Simulation summary

[PBEsol] Cr₃Ga in No. 223 (remark: without LO-TO splitting): ω_max(Γ) = 324 cm⁻¹
[HSE03] WTiS3Se, sheet (remark: doubtful: this k-mesh is coarse for a metal): work function = 6.31 eV
[r2SCAN+rVV10] PbGeO3 in Cmcm: calculated band gap = 1.73 eV [experimental value: PbGeO3 (phase not stated): optical gap 3.94 eV (powder, nanostructure, flower-like microstructures of nanorods 100-300 nm wide, optical absorption edge)]
[PBEsol] KSrHfBiO₆ in No. 216: unit cell dimension a = 8.254 angstrom, crystal density = 7.209 g/cc, average nearest-neighbour interatomic distance = 2.223 angstrom
[HSE06@PBE] Ga₂LuAlO₆ in No. 146: calculated Eg^dir = 5.142 eV
[PBEsol] Ni₂GaSb in No. 31: atomic volume = 14.7 A^3/atom
[r²SCAN] Ta₂S₅ in No. 65, pressure: 4.5 GPa: longest S–neighbour distance in the first coordination sphere = 2.502 angstrom, ΔV/V0 = -5.503 %
[PBEsol] TaN in P63/mmc, on the lattice of MoN: N(E) within ~0.2 eV of EF = 0.245 states/eV per atom, Fermi velocity averaged over the Fermi surface = 5.436 10⁵ m/s
[revPBE] W₂RuAl₅ in No. 123: N(E) within ~0.2 eV of EF = 0.555 states/eV per atom
[PBEsol+D3(BJ)] GaAlP₂ in No. 156: atomic volume = 20.1 A^3/atom
[PBEsol] MgNiTi4O8 in F-43m: formation energy = -2.71 eV per atom
[PBEsol+D3] In₃GaSe₄ in No. 156: calculated Eg^dir = 0.282 eV
[LDA] Zn5S3Se2 in R3m: atomic volume = 19.9 A^3/atom
[mBJ] CaSrTi₂O₆ in No. 123 (remark: doubtful): hole effective mass mh* harmonically averaged over directions = 1.356 m0
[PBE] TaNb₂CO₂ in No. 8, +0.5% uniaxial strain parallel to [010]: longest C–neighbour distance in the first coordination sphere = 2.291 angstrom, average strain perpendicular to the loading direction = -0.128 %
[PET-OMAD-S (machine-learned potential)] lithium tantalate in No. 63: lowest ω_opt(Γ) (< 0 if imaginary) = 81.46 cm⁻¹
[PBE] T2-phase sodium niobate, under biaxial strain of +1% in the (110) plane: strain perpendicular to the (110) plane = -0.123 %
[LDA] ZrSnS₂Se₂ in No. 156, -2% uniaxial strain parallel to [11̄00]: atomic volume = 22.5 A^3/atom
[MS2] Au₂GaSb in No. 31: N(E) within ~0.2 eV of EF = 0.382 states/eV per atom
[PBE] PrAuSn in No. 194: unit cell dimension a = 4.755 angstrom, cell length c = 7.984 angstrom, crystal density = 9.698 g/cc, average nearest-neighbour interatomic distance = 2.962 angstrom [experimental value: a = 4.71, c = 7.64 Å (CaIn2 type, X-ray powder diffraction)]
[AM05] BiFeO2S in P4mm (remark: not the ground state): magnetic moment per atom = 0.97 Bohr magnetons per atom
[PBE] aluminum antimonide: crystal density = 4.109 g/cc, average nearest-neighbour interatomic distance = 2.693 angstrom, unit cell dimension a = 6.218 angstrom, mean distance between the aluminum site and the 4 closest atoms = 2.693 angstrom [experimental value: density 4.25 g/cm³ (zincblende), a = 6.136 Å (zincblende, 298 K)]
[SevenNet-l3i5 (machine-learned potential)] Ba₂TiRuO₆ in No. 225, initial symmetry I4/m: ΔE (vs. Fm3̄m phase) = 0.00 meV atom⁻¹
[PBEsol] ZrPdSi₂ in No. 26: crystal density = 6.609 g/cc, average nearest-neighbour interatomic distance = 2.498 angstrom, unit cell dimension a = 3.749 angstrom, b-axis lattice constant = 4.923 angstrom, cell length c = 6.910 angstrom, mean distance between the zirconium site and the 7 closest atoms = 2.694 angstrom